First-principles data

- NaAu<sub>3</sub>TiS<sub>4</sub> (P-43m): r2SCAN reciprocal of the direction-averaged inverse hole effective mass 0.480 m_e